Within r²SCAN+rVV10//rev-vdW-DF2, the reaction cyclo[C(CH(CH3)2)CHCHC(CH3)(O)CHCH]* + O* → cyclo[C(C(CH3)2)CHCHC(CH3)(O)CHCH]* + OH* on Ru(10-11) (remark: the same calculation in rev-vdW-DF2 missed its lab check; a lower path, on which other bonds change too, may exist; only an estimate, as no saddle converged) is found to have an activation barrier from reactants adsorbed at infinite separation of 1.49 eV.
Within rev-vdW-DF2, the reaction Rh(MeCp)(chd)* + O* → Rh(MeCp)* + cyclo[CH(O)CHCH2CH2CHCH]* on Rh(100) (chd: 1,3-cyclohexadiene) (remark: this method missed its lab check; an adsorbed state has a lower form, perhaps behind a barrier; the path may rise further; only an estimate, as no saddle converged) is found to have an activation barrier from reactants adsorbed at infinite separation of 0.66 eV.